First-principles data

At the optPBE-vdW level, InGaTe2I2 (P1) shows an energy of mixing ΔE_mix (reference states: InTeI and GaTeI, both in space group C2/m) of 8.231 meV atom⁻¹.